First-principles data

MACE-MPA-0 (machine-learned potential) gives Ga2PAs in P3m1 a lowest optical-branch frequency at the BZ center (negative for an imaginary mode) of 80.61 cm^-1. DFT-PBEsol gives SrGeCO in P3m1, #156 a lowest optical-branch frequency at the BZ center (negative for an imaginary mode) of 91.45 cm^-1. SevenNet-l3i5 (machine-learned potential) gives BaMn4O8 in R-3m, #166 a lowest optical-branch frequency at the BZ center (negative for an imaginary mode) of -30.40 cm^-1. DFT-PBE predicts that ordered Sc0.25In0.75N in Pm-3m, #221 has a lowest optical-branch frequency at the BZ center (negative for an imaginary mode) of 115.2 cm^-1. PET-OMat-S (machine-learned potential) gives Fe3CoS2Se2 in Pm, #6 a lowest optical-branch frequency at the BZ center (negative for an imaginary mode) of 122.5 cm^-1. MACE-MPA-0 (machine-learned potential) gives YAlTaNbO8 in P2, #3 a lowest optical-branch frequency at the BZ center (negative for an imaginary mode) of 68.00 cm^-1. MACE-MPA-0+D3(BJ) (machine-learned potential) gives ordered Hf0.5Ti0.5Se2 in I4_1/amd, #141 a lowest optical-branch frequency at the BZ center (negative for an imaginary mode) of -35.50 cm^-1. PET-OMAD-S (machine-learned potential) predicts that C15 NaPt2 in Fd-3m has a lowest optical-branch frequency at the BZ center (negative for an imaginary mode) of 73.01 cm^-1.